When the neutral indium vacancy (4-fold site) in RhIn2S4 (space group Imma, #74) (pure-element reservoirs, 28-atom supercell) is calculated with HSE (remark: doubtful: it includes the strain energy of another functional's geometry), the defect formation enthalpy ΔHf is 0.15 eV.
We ran SCAN on neutral antisite palladium on the hafnium sublattice in HfPdSi (space group Pnma, #62) (pure-element reservoirs, 24-atom supercell) (remark: doubtful: it includes the strain energy of another functional's geometry) and found that its defect formation enthalpy ΔHf is 2.07 eV.
When the neutral fluorine vacancy (site 1 of 3) in Na3FeF6 (space group P2_1/c, #14) (pure-element reservoirs, 40-atom supercell) is calculated with r²SCAN, the defect formation enthalpy ΔHf is 4.68 eV.
We ran r²SCAN on neutral antisite hafnium on the niobium sublattice in Hf2NbAg (space group P4/mmm, #123) (pure-element reservoirs, 32-atom supercell) and found that its defect formation enthalpy ΔHf is 0.32 eV.
We ran GGA-PBEsol on the neutral magnesium vacancy (14-fold site) in Mg4Pt2PdAu (space group R-3m, #166) (pure-element reservoirs, 32-atom supercell) (remark: doubtful) and found that its defect formation enthalpy ΔHf is 2.78 eV.
When a neutral Hf vacancy in ScHf3N4 (space group Pm-3m) (32-atom cell, from the pure elements) is calculated with r2SCAN+D3(BJ) (remark: doubtful), the defect formation enthalpy ΔHf is 2.79 eV.
When the neutral titanium vacancy in Zr2TiMoC4 (space group C2/m, #12) (pure-element reservoirs, 32-atom supercell) is calculated with GGA-PBEsol, the defect formation enthalpy ΔHf is 7.16 eV.
When the neutral hydrogen vacancy (2-fold site) in KH3Cu2Se2O10 (space group C2/m, #12) (pure-element reservoirs, 36-atom supercell) is calculated with HSE (remark: doubtful: it includes the strain energy of another functional's geometry), the defect formation enthalpy ΔHf is 3.74 eV.
When a neutral Pd interstitial in Li2PdTeO6 (space group R3) (40-atom cell, from the pure elements) is calculated with HSE, the defect formation enthalpy ΔHf is 3.89 eV.
We ran PET-OMAD-S (machine-learned potential) on a neutral Zr vacancy (13-fold site) in Zr2Nb (space group P4/nmm) (24-atom cell, Nb-rich) and found that its defect formation enthalpy ΔHf is 2.38 eV.
We ran HSE on the neutral zinc vacancy (next to 4 Te) in Hg2Zn2STe3 (space group Cm, #8) (pure-element reservoirs, 32-atom supercell) (remark: doubtful: it includes the strain energy of another functional's geometry) and found that its defect formation enthalpy ΔHf is 2.96 eV.
When neutral antisite silver on the platinum sublattice (next to 3 Ag and 9 Pt) in Pt3Ag (space group C2/m, #12) (Ag-rich limit, 36-atom supercell) is calculated with r2SCAN+D3(BJ) (remark: doubtful: it includes the strain energy of another functional's geometry), the defect formation enthalpy ΔHf is 0.17 eV.